Simulation summary

According to PBEsol, Ca<sub>4</sub>BiAs (I4mm) (P = 1 GPa) has a relative volume change of -2.554 %.